First-principles data

Calculations on ZrO₂ with the monoclinic P21/c structure, Pr acceptors on 12.5% of the cation sublattice, O-site vacancies (3.12%) providing charge compensation (relaxed lattice parameters and positions (zero stress), one Zr₂₈Pr₄O₆₂ SQS, no configurational averaging) with r2SCAN+rVV10 yield a mean Born effective charge of Pr of 4.16 e, a mean Born effective charge of Zr of 5.25 e and a mean Born effective charge of O of -2.64 e.